DFT results

v2-sregTM run on Ca2GaInN2 (#99), Cd_Ga, 1 out of 4 (remark: doubtful) finished: mean density of states in a window of roughly ±0.4 eV centred on EF = 0.183 states/eV per atom
LDA run on In2SbTi5 (#139), Sb_In^0, 32-atom simulation cell finished: mean density of states in a window of roughly ±0.4 eV centred on EF = 0.891 states/eV per atom
optPBE-vdW run on Fe2GeMn4Si (#115), Si_Mn^0 (site 3 of 3), 32-atom simulation cell (remark: doubtful) finished: mean density of states in a window of roughly ±0.4 eV centred on EF = 0.762 states/eV per atom, spin polarization near the Fermi level = 57.38 %, net spin magnetisation per cell = 18.99 μB, largest on-site spin moment = 2.728 μB
HSE06 run on Cr2Ru (#227), He_i^0, 24-atom simulation cell finished: mean density of states in a window of roughly ±0.4 eV centred on EF = 0.544 states/eV per atom
r²SCAN run on Au4Ni3 (#139) finished: mean density of states in a window of roughly ±0.4 eV centred on EF = 0.861 states/eV per atom, spin polarization near the Fermi level = -3.66 %, largest on-site spin moment = 0.745 μB
GGA-PBEsol run on Al4Ni3Pt (#139), V_Al^0, 32-atom simulation cell finished: mean density of states in a window of roughly ±0.4 eV centred on EF = 0.469 states/eV per atom
HSE06 run on diplatinum silicide (#157), Cr_Pt (4-fold site), 1 out of 18 finished: mean density of states in a window of roughly ±0.4 eV centred on EF = 0.136 states/eV per atom, spin polarization near the Fermi level = -0.51 %, net spin magnetisation per cell = 4.533 μB, largest on-site spin moment = 3.553 μB
HSE12 run on B3Ti2 (#15), C_B (site 3 of 3), 1 out of 30 finished: mean density of states in a window of roughly ±0.4 eV centred on EF = 0.182 states/eV per atom
AM05 run on FeMn2Ni7Pt2 (#65) finished: mean density of states in a window of roughly ±0.4 eV centred on EF = 0.978 states/eV per atom, spin polarization near the Fermi level = -3.41 %, largest on-site spin moment = 3.376 μB
GGA-PBEsol run on Ni2Si2Zr (#139) finished: mean density of states in a window of roughly ±0.4 eV centred on EF = 0.612 states/eV per atom
HSE06 run on AlNi2Sc (#225), Co_Ni, 1 out of 16 finished: mean density of states in a window of roughly ±0.4 eV centred on EF = 0.478 states/eV per atom
r²SCAN run on Ge13Sn3 (#8), V_Ge^0 (site 4 of 13), 48-atom simulation cell finished: mean density of states in a window of roughly ±0.4 eV centred on EF = 0.142 states/eV per atom
GGA-PBEsol run on Cu5Pt3 (#166), V_Pt^0, 32-atom simulation cell finished: mean density of states in a window of roughly ±0.4 eV centred on EF = 0.544 states/eV per atom
r²SCAN run on Sc4AsSb3 (Cmmm), neutral Sc vacancy (next to 2 As and 4 Sb), 32-atom cell finished: mean density of states in a window of roughly ±0.4 eV centred on EF = 0.264 states/eV per atom
r²SCAN run on BaHf3N4 (#194), Zr_Hf (site 2 of 2), 1 out of 18 finished: mean density of states in a window of roughly ±0.4 eV centred on EF = 0.256 states/eV per atom
GGA-PBEsol run on Nb5Ru6Pt (Immm) finished: mean density of states in a window of roughly ±0.4 eV centred on EF = 0.761 states/eV per atom, Voigt–Reuss–Hill shear modulus = 83.58 GPa, Young's modulus (Voigt–Reuss–Hill average) = 226.6 GPa, polycrystalline Poisson's ratio ν (Hill average) = 0.355, longitudinal sound velocity vl (polycrystalline) = 5.703 km/s, vt (polycrystal) = 2.701 km/s